Simulation summary

According to PBEsol, H diffusion along the Σ7 (321)[-111] symmetric tilt grain boundary in bcc Mo (remark: the same calculation in r2SCAN missed its lab check) has a segregation energy relative to the most stable site in bulk Mo (negative = favourable) of -0.82 eV.

According to r2SCAN, hydrogen diffusion along the CSL heterointerface of Mo(110) and Ti-terminated TiN(111) (14:13 supercell match, relative rotation 0.8°, with the strain (0.2% and -2.7%) applied to TiN) (remark: this method missed its lab check; an idealized interface) has a segregation energy relative to the most stable site in bulk Mo (negative = favourable) of -1.05 eV.